DFT results

orthorhombic B₃N₂P (Imm2), +3.6% equibiaxial strain in (100)
functional: PBEsol
lowest zone-centre optic mode frequency (negative when imaginary): 360.2 cm^-1